Simulation summary

- one W atom on free-standing monolayer 1H-TaS2 with one S vacancy in the upper face, where it lands from below: rev-vdW-DF2 W Bader charge 0.75 e, site-projected moment of W (Hirshfeld scheme) 0.00 μ_B, total spin magnetic moment 0 μ_B, shortest W–S interatomic distance 2.31 Å, shortest W–Ta interatomic distance 2.69 Å
- amorphous phase of In-Ga-Zn-O with 1:1:4 cation stoichiometry, O atom (bonded to 1 In and 3 Zn; 2.98 Å from the defect) at an O vacancy (charge +2; the missing O was bonded to 4 Zn; nearest metals Zn at 2.0 Å, Zn at 2.1 Å, Zn at 2.2 Å, Zn at 2.8 Å and Zn at 3.3 Å): r2SCAN (remark: not checked against measurements; a learned potential made the glass; without the cell's charged background, about 0.2 eV higher per unit of positive charge; with the core hole its sign may differ) O 1s XPS binding energy shift (initial-state approximation) referenced to the mean of all O sites in the defect-free film 0.36 eV, initial-state O 1s core-level shift (CLS) from the same atom's binding energy in the pristine structure -0.20 eV
- the gas-phase dissociative ionization e⁻ + Rh(C5Me5)(C2H4) → Rh(C5Me5)⁺ + C2H4 + 2 e⁻: PBE0-D3(BJ)//ωB97X-D3(BJ) (remark: not checked against measurements) thermodynamic threshold energy at 0 K 7.60 eV
- wurtzite-structure GaN containing 4.17 at.% zinc and 2.08 at.% niobium relative to total cations, stress-free, single Ga₄₅Zn₂NbN₄₈ special quasirandom structure, collective polarization reversal through the hexagonal-BN-like intermediate: PBEsol (remark: not checked against measurements) ferroelectric switching barrier 420.4 meV per formula unit, relative energy of the reversed state (initial state = 0, dopants not redistributed) 0.7 meV per formula unit, spontaneous polarisation along c, taken as half the switched charge 132.7 μC/cm2
- low-density a-InGaZnO₄ model with ρ = 5.24 g·cm⁻³, In atom (bonded to 6 O; 3.91 Å from the defect) at interstitial H (charge -1; as H on metal; nearest metals In at 1.8 Å, Zn at 2.0 Å, Zn at 2.4 Å, Zn at 2.5 Å and In at 3.2 Å): r2SCAN (remark: not checked against measurements; a learned potential made the glass; usually not the lowest form at this charge; without the cell's charged background, about 0.2 eV higher per unit of positive charge; with the core hole its sign may differ) In 1s XPS binding energy shift (initial-state approximation) referenced to the mean of all In sites in the defect-free film 0.30 eV, initial-state In 1s core-level shift (CLS) from the same atom's binding energy in the pristine structure -0.12 eV
- the gas-phase dissociative electron attachment e⁻ + GeCl2Br2 → GeCl2Br + Br⁻: r2SCAN-D4//ωB97X-D3(BJ) (remark: not checked against measurements) thermodynamic threshold energy at 0 K -0.25 eV
- (43-74) twin boundary in TaN with the WC structure: PBEsol (remark: not checked against measurements; a lower structure may exist) interfacial work of separation 3.95 J/m^2
- (100) face of bare copper, ordered monolayer of the carboxylic acid C7H6O2 (R-COOH → RCOO* + ½ H2, R = phenyl), molecules packed at 5.26 per nm², 2 to a cell: optB88-vdW on rev-vdW-DF2 geometries (remark: this kind of calculation missed its lab check; such changes were mostly too negative; noisy by about 0.05 eV) work function change upon coating -1.25 eV
- ZrO₂:Al (Pca2₁, 6.25% cation-site substitution, 1.56% of O sites vacant for charge balance), Zr₃₀Al₂O₆₃ SQS (one configuration), (001) film, in-plane strain +1% biaxial, single domain, long axis labelled 1, polarization axis labelled 3 with its sense taken from the fluorite parent: r2SCAN+rVV10 (remark: not checked against measurements) elastic stiffness constant C44 68 GPa, elastic stiffness constant C55 47 GPa, elastic stiffness constant C66 82 GPa
- amorphous In-Ga-Zn oxide (In:Ga:Zn = 10:1:1), O atom (bonded to 4 In; 3.46 Å from the defect) at interstitial H (charge +1; as a hydroxyl; nearest metals Zn at 2.2 Å, In at 2.6 Å, In at 2.7 Å, In at 2.8 Å and In at 2.9 Å): r2SCAN (remark: such values missed their lab check; a learned potential made the glass) ¹⁷O quadrupole coupling constant (C_Q) 2.52 MHz, asymmetry ηQ of the quadrupole coupling tensor 0.39
- splitting of Si(OSiH₃)₂(CH₃)–OSiH₃ (a cluster mimicking low-k organosilica) at the Si–O bond by OH⁻ under aqueous conditions, associative attack at 1 molar etchant, with 3 more water molecules included explicitly: ωB97M-V/C-PCM//B3LYP-D4 (remark: this method missed its lab check; the change with temperature is unreliable) log10 k (Eyring, per bond, k in s⁻¹, 80 °C, 1 M etchant) 3.1
- titanium(IV) carbide (space group Fm-3m, no. 225), B at a vacancy trap on the Ti sublattice, B next to 4 C, host C displaced off the lattice sites, including the vacancy's formation, B taken from B2H6 with release of H2, removed Ti referred to the pure element: r2SCAN (remark: not checked against measurements) E_sol (no ZPE) 5.52 eV, ZPE-corrected solution energy 5.19 eV
- Zr5CSb3 (space group P63/mcm), r2SCAN structure: PBEsol average carrier speed at the Fermi level 2.47 ×10⁵ m/s
- bare tungsten(110), full inhibitor layer of N,N-dimethylaniline (bound by PhNMe2 → C8H10N* + ½ H2), 1.48 nm² surface unit cell, packing density 2.0 molecules/nm²: rev-vdW-DF2//r2SCAN+rVV10 (remark: r2SCAN+rVV10 missed its lab check on layers' densities and losses) mean per-molecule reaction energy (ΔE) -2.71 eV, reaction energy of putting back the most weakly held molecule -2.25 eV
- silicon carbodiimide nitride (space group Aea2, no. 41), interstitial Cl atom (Clᵢ): G0W0 from r2SCAN + r2SCAN relaxation energies (remark: a lower state may be missing; the host's gap may be too narrow; a doubtful quasiparticle; not converged with the cell's size; not checked against measurements) ε(-1/0) − Ev 2.28 eV
- pair of neutral K and La atoms in vacuum, lowest electronic state found, classical scattering, repulsive part of the potential, vs. center-of-mass energy: scalar-relativistic MP2 (remark: not checked against measurements) MTCS at 100 eV 5.02 Å², MTCS at 300 eV 2.94 Å², MTCS at 1000 eV 1.46 Å²